First-principles data

Calculations on a (110)-oriented Hf2Ni3Si4 surface (space group Cmce) (7.2 Å film) with PET-OMat-S (machine-learned potential) yield a surface energy γ of 1.8 J/m2.
With DFT (PBE), we obtain for a neutral S-on-Bi antisite in NaBiS2 (space group R-3m) (28-atom cell) a M_tot per cell of 0.999 μB and a largest single-site spin moment (m_max) of 0.266 μB.
Calculations on GaAl2P3 (space group Imm2) with GFN1-xTB (tight binding) yield a mean atomic volume of 22 Å³/atom.
With DFT-LDA, we obtain for a neutral Mo vacancy in TiMoS2Se2 (space group P3m1) (24-atom cell, from the pure elements) (remark: doubtful: it includes the strain energy of another functional's geometry) a formation energy E_f of 5.5 eV.
In the lab, CdTe (F-43m) shows an electron affinity of 4.5 eV (300 K). With revPBE+D3, we obtain for the (110) surface of zinc-blende CdTe (space group F-43m) (9.1 Å film) an electron affinity of 3.5 eV.
Calculations on Sn_Zr in Zr2VN3 (space group P-3m1) (25% Sn) with DFT (PBEsol) (remark: doubtful) yield an average nearest-neighbor distance at the 6-coordinate dopant site of 2.949 Å and a per-atom volume change ΔV/V_0 of 11.73 %.
With DFT (PBEsol), we obtain for a (001)-oriented MnP-type PdGe surface (12.4 Å film) a workfunction of 4.5 eV.
Calculations on a thin film exposing the (110) face of Na2Se (about 10 Å thick, with Li for the outermost Na) with DFT (PBEsol) yield an ionization energy of 5.3 eV.